Calculations on RuAg3 (P-6m2) with HISS (remark: doubtful) yield a magnetization M of 0.44 Bohr magnetons per atom. With HSE06 hybrid DFT, we obtain for Fe9ZnCd2 (Cmmm) a magnetization M of 2.17 Bohr magnetons per atom. With r2SCAN meta-GGA, we obtain for FrOsF6 (R-3m) (+2% biaxial strain in the (10-10) plane, other dimensions held) a magnetization M of 0.38 Bohr magnetons per atom. With WC, we obtain for VPd5 (Cmmm) a magnetization M of 0.13 Bohr magnetons per atom. Calculations on beta-cobalt pyroarsenate (C2/m) (at 5 GPa) with HSE06 hybrid DFT yield a magnetization M of 0.55 Bohr magnetons per atom. Calculations on SrFe2O6 (P-31m) with OFR2 (remark: not the ground state) yield a magnetization M of 0.67 Bohr magnetons per atom. With DFT (PBEsol), we obtain for Ba2OsBiO6 (R-3) (at 3 GPa) (remark: not the ground state) a magnetization M of 0.30 Bohr magnetons per atom. With DFT-LDA, we obtain for L12 TiCo3 (Pm-3m) (+2.4% biaxial strain in the (110) plane) a magnetization M of 0.63 Bohr magnetons per atom. With HSEsol, we obtain for NiGaO3 (P63/mmc) (-0.5% biaxial strain in the (11-20) plane) a magnetization M of 0.20 Bohr magnetons per atom. Calculations on MoPd6Al (P4/mmm) with DFT-LDA yield a magnetization M of 0.00 Bohr magnetons per atom. Calculations on MnFe7 (Fm-3m) with AM05+SOC yield a magnetization M of 2.70 Bohr magnetons per atom. With optB86b-vdW, we obtain for MnPt2 (Immm) (on the lattice of VPt2) a magnetization M of 1.13 Bohr magnetons per atom. With rVV10, we obtain for oxygen (O) (P42/mnm) (at 1.5 GPa) a magnetization M of 1.00 Bohr magnetons per atom. Experiment gives NiPt (disordered, Fm-3m) a saturation moment per atom of 0.25 μB (disordered, vibrating sample magnetometer). Calculations on NiPt (R-3m) with HSE06 hybrid DFT yield a magnetization M of 0.59 Bohr magnetons per atom. Calculations on CoCuIn2 (Imm2) with HSE06 hybrid DFT (remark: doubtful: the cell isn't fully relaxed) yield a magnetization M of 0.48 Bohr magnetons per atom. With r2SCAN meta-GGA, we obtain for Heusler Fe2MnGa (remark: not the ground state) a magnetization M of 1.96 Bohr magnetons per atom. With DFT (PBEsol), we obtain for NiCo2In3 (P4/mmm) a magnetization M of 0.20 Bohr magnetons per atom. Calculations on diiron silicide (Fe2Si) (P-3m1) with AM05 yield a magnetization M of 0.67 Bohr magnetons per atom. With HISS, we obtain for Sr2CoAuP2 (P-6m2) (remark: doubtful) a magnetization M of 0.33 Bohr magnetons per atom. With r2SCAN meta-GGA, we obtain for CuCrO2 (Cmcm) (at 1.5 GPa) a magnetization M of 0.00 Bohr magnetons per atom. Calculations on MnFe2ZnN (P4/mmm) with PBEsol+SOC yield a magnetization M of 1.31 Bohr magnetons per atom. Calculations on copper cobalt tin sulfide (Cu2CoSnS4) (I-42m) with DFT (PBEsol) (remark: not the ground state) yield a magnetization M of 0.32 Bohr magnetons per atom. With r2SCAN meta-GGA, we obtain for BaCu3O4 (Cmmm) (+3% biaxial strain in the (010) plane, other dimensions held) a magnetization M of 0.12 Bohr magnetons per atom. Calculations on TiRhNi2 (P4/mmm) with r2SCAN+rVV10 yield a magnetization M of 0.18 Bohr magnetons per atom. Calculations on DyRu2P2 (I4/mmm) with HSE06 hybrid DFT yield a magnetization M of 1.00 Bohr magnetons per atom. Calculations on RbReCl6 (R-3) (on the lattice of CsReCl6) with DFT (PBEsol) yield a magnetization M of 0.25 Bohr magnetons per atom. Calculations on MnCoIrSn (Pmmm) with WC yield a magnetization M of 1.13 Bohr magnetons per atom. With r2SCAN meta-GGA, we obtain for MgCdCu2O4 (R3m) a magnetization M of 0.25 Bohr magnetons per atom. Calculations on TiMoS2Te2 (P-6m2) with SCAN yield a magnetization M of 0.03 Bohr magnetons per atom. Calculations on TiIrCoIn (F-43m) with r2SCAN meta-GGA yield a magnetization M of 0.26 Bohr magnetons per atom. With DFT-LDA, we obtain for NbRhCo2Ni2 (Imm2) a magnetization M of 0.28 Bohr magnetons per atom. Calculations on CuNiO2 (C2/m) (+1% biaxial strain in the (001) plane) with r2SCAN+SOC (remark: doubtful) yield a magnetization M of 0.25 Bohr magnetons per atom.